DFT results

Calculations on rhombohedral PbAg2SrCl6 (#148) with r2SCAN + spin-orbit coupling yield a SOC-corrected r2SCAN band gap of 3.16 eV.